Computed values

At the transition-state theory on r²SCAN+rVV10 (no better than guessing on published processes) level, the initial uptake of MoO2Br2 after the inhibitor aniline (100 Pa; a full layer wherever it stays) on bare Mo(110) surface relative to amorphous SiO$_{2}$ with 4.1 OH nm⁻² (under 10 Pa of precursor) (remark: this method missed its lab check on sticking probabilities; first steps on ideal surfaces, not a film's selectivity; one patch of a glass that a learned potential made; the limits are for a further step that takes 1 s or no time; the slab has a lower form; this approach missed its lab check on selectivity) shows a log10 uptake-rate ratio, Mo(110) over SiO$_{2}$, at 250 °C (lower bound) of -8.7, a log10 uptake-rate ratio, Mo(110) over SiO$_{2}$, at 400 °C (lower bound) of -6.8, a log10 uptake-rate ratio, Mo(110) over SiO$_{2}$, at 550 °C (lower bound) of -5.5, an upper limit of the common logarithm of the uptake rate on Mo(110) divided by that on SiO$_{2}$, 250 °C of -6.2, an upper limit of the common logarithm of the uptake rate on Mo(110) divided by that on SiO$_{2}$, 400 °C of -4.8 and an upper limit of the common logarithm of the uptake rate on Mo(110) divided by that on SiO$_{2}$, 550 °C of -4.0.